Ti$_2$VS$_4$Se$_2$, sheet, at the lattice parameters of Hf$_2$VS$_4$Se$_2$; LDA; work function: 6.00 eV
HfTiVN$_3$ (C2/m); LDA (VWN) (remark: doubtful: it includes the strain energy of another functional's geometry); total-energy difference E − E(ordered Imm2): -7.174 meV per atom